Computed values

SnGeC2 in P21/m by PBE => ΔE_f 0.66 eV per atom
NaRbHI in P4mm, No. 99 by PBE+D3(BJ) (remark: doubtful: it includes the strain energy of another functional's geometry) => ΔE_f -0.87 eV per atom